Crystal	Space group	System	Theory	Remark	Maximum zone-center phonon frequency (no LO-TO splitting) [cm^-1]
MoHfCN	P4/mmm	-	SevenNet-l3i5 (machine-learned potential)	without LO-TO splitting	493
NbSe2	-	sheet	AM05	without LO-TO splitting	293